Cr8Rh (I4/mmm), neutral N interstitial, 27-atom cell
functional: r2SCAN meta-GGA
maximum atomic displacement in the host lattice: 0.480 Å

monoclinic ordered CdS₀.₄Se₀.₂Te₀.₄ (Cm)
functional: DFT (PBEsol)
lowest zone-centre optic mode frequency (negative when imaginary): 31.95 cm⁻¹

PtAu3 (Pmmm), neutral Pt-on-Au antisite (next to 8 Au and 4 Pt), 32-atom cell, Pt-rich
functional: r2SCAN meta-GGA
formation enthalpy: 0.18 eV

monoclinic Sn₄Ag₃ (C2/m), (001)-oriented surface, film 16.6 angstroms in thickness
functional: DFT (PBEsol)
workfunction: 4.25 eV

Rb2CaCl2I2 (I4/mmm)
functional: PET-MAD-S 1.6 (machine-learned potential)
G_VRH: 8.64 GPa
Hill-averaged Young's modulus: 21.96 GPa
second-order elastic constant C11: 42.08 GPa
second-order elastic constant C12: 9.27 GPa
second-order elastic constant C13: 4.83 GPa
second-order elastic constant C33: 26.56 GPa

D019 Ir₃Mo, Zr substituting for Ir, dopant: Zr, 5.56%
functional: HSE06 hybrid DFT
density of states within about 0.4 eV of the Fermi energy: 0.516 states/eV per atom

Ag4Cu3Al (R3m), In substituting for Ag (site 1 of 4), 1 in 16
functional: r2SCAN meta-GGA
substitutional energy: -0.24 eV

SnSi3C2Ge2 (C2)
functional: HSE06 hybrid DFT
calculated largest gap near EF: 0.849 eV
calculated occupied-unoccupied gap: 0.849 eV

orthorhombic Pt₃Mg (Cmmm), Li substituting for Mg, substitution level 1/8
functional: HSE06 hybrid DFT
substitutional energy: 0.60 eV

C14 V₂Zr, Ti substituting for vanadium (site 2 of 2), substitution level 1/24
functional: r2SCAN meta-GGA
substitutional energy: 0.29 eV

hexagonal SnV (P6/mmm), (101̄1)-oriented surface, film 7.6 angstroms in thickness
functional: r2SCAN meta-GGA
calculated E_gap: 0.00 eV

cubic barium gallate (BaGa₂O₄) (Fd3̄m)
functional: MACE-MPA-0 (machine-learned potential)
heat of formation: -1.99 eV atom⁻¹

monoclinic ZrSn₂F₈ (C2/m)
functional: rVV10
remark: without LO-TO splitting
highest-frequency Γ mode without LO–TO splitting: 566 cm⁻¹

ZrTiN (C2/m), (001) surface, 4.9 Å film
functional: PBEsol+DMFT
largest persistent d-electron local moment in the paramagnet: 0.156 μ_B
max. d-shell μ_inst: 1.474 μ_B

rhombohedral Ga₅In₂Sb₇ (R3m), neutral Ga-site vacancy (site 4 of 5), 42-atom cell, chemical potentials of the pure elements
functional: r²SCAN+D3(BJ)-ATM
remark: doubtful: it includes the strain energy of another functional's geometry
formation enthalpy: 2.55 eV

ordered In₀.₈₇₅Ga₀.₁₂₅Se, neutral In-site vacancy (site 3 of 3) in a sheet, cell size N_atoms = 32
functional: DFT-LDA
remark: doubtful
net magnetic moment of the simulation cell (spin only): 0.333 μ_B
maximum atom-resolved spin moment: 0.068 μ_B

monoclinic WTa₆C₇ (C2/m)
functional: r²SCAN+SOC
density of states within about 0.4 eV of the Fermi energy: 0.335 states/eV per atom

hexagonal Bi₂GaZr₃Ta₃ (P6̄2m)
functional: AM05
remark: doubtful: the cell's symmetry or starting geometry may have kept it from a lower structure
density of states within about 0.4 eV of the Fermi energy: 0.930 states/eV per atom

Sn4BiTe5 (I4/m), (110) surface, 7.0 Å film
functional: r2SCAN meta-GGA
remark: doubtful
workfunction: 3.81 eV

tetragonal Fe₃YBa₂O₈ (P4/mmm), F substituting for O (site 3 of 3), dopant: F, 12.5%
functional: HSE06 hybrid DFT
remark: not the ground state
density of states within about 0.4 eV of the Fermi energy: 0.004 states/eV per atom
net magnetic moment of the simulation cell (spin only): 14 μ_B
maximum atom-resolved spin moment: 4.149 μ_B

Ru6GaGe (P-6m2)
functional: HSE06 hybrid DFT
remark: doubtful: the average over energy may be far from the value at the Fermi level itself, and can even change the other way
density of states within about 0.4 eV of the Fermi energy: 0.952 states/eV per atom

orthorhombic TlO₄Br (Pnma), Cd substituting for Tl, substitution level 1/4
functional: DFT (PBEsol)
remark: doubtful
net magnetic moment of the simulation cell (spin only): 0.332 μ_B
maximum atom-resolved spin moment: 0.061 μ_B

MnSnIn4S8 (R3m), neutral In vacancy (6-fold site), 28-atom cell
functional: r2SCAN meta-GGA
remark: not the ground state
density of states within about 0.4 eV of the Fermi energy: 0.105 states/eV per atom
spin polarization near the Fermi level: 7.96 %
net magnetic moment of the simulation cell (spin only): 9.854 μ_B
maximum atom-resolved spin moment: 4.465 μ_B

monoclinic NiCo₇SiGe₃ (Pm)
functional: r2SCAN meta-GGA
unit-cell parameter a: 4.959 Å
b: 3.792 Å
lattice constant c: 7.119 Å

HP2-silicon disulfide (P2₁/c), Au substituting for Si (site 3 of 3), substitution level 1/12
functional: r2SCAN meta-GGA
net magnetic moment of the simulation cell (spin only): 1 μ_B
maximum atom-resolved spin moment: 0.211 μ_B

monoclinic Zn₃Cd₂MgSe₆ (Cm), Ga substituting for Cd (site 2 of 2), substitution level 1/6
functional: r2SCAN meta-GGA
unit-cell parameter a: 15.45 Å
b: 4.122 Å
lattice constant c: 9.845 Å
average nearest-neighbor distance at the 4-coordinate dopant site: 2.579 Å
lattice volume change on a per-atom basis: -0.136 %

tetragonal AlGaAu₂Ba (I4̄m2), (100)-oriented surface, film 8.9 angstroms in thickness
functional: PBEsol+D3
workfunction: 3.48 eV

monoclinic Cu₉Ag₂AlNi₃ (Cm)
functional: r2SCAN meta-GGA
calculated E_gap: 0.00 eV

Ti2TaGe (P4/mmm), (110) surface, 7.0 Å film
functional: HSE12+SOC
calculated E_gap: 0.00 eV

BaZrO3 (I4/mcm), Ca substituting for Zr, 12.5% Ca
functional: HSE06 hybrid DFT
calculated largest gap near EF: 4.307 eV
calculated occupied-unoccupied gap: 0.000 eV
net magnetic moment of the simulation cell (spin only): 2 μ_B
maximum atom-resolved spin moment: 0.246 μ_B
measured: undoped BaZrO3 (cubic perovskite, Pm-3m): band gap = 5.33 eV

tetragonal ZnFeTi₄ (P4/mmm), (101)-oriented surface, film 11.3 angstroms in thickness
functional: DFT (PBEsol)
nearest-neighbor distance averaged over all atoms: 2.572 Å
film thickness (nucleus to nucleus): 10.35 Å
smallest interatomic separation: 2.255 Å

monoclinic ZnNa₂PH (P2₁/m), (100)-oriented surface, film 6.0 angstroms in thickness
functional: r²SCAN+rVV10
conduction band minimum below the vacuum level: 1.10 eV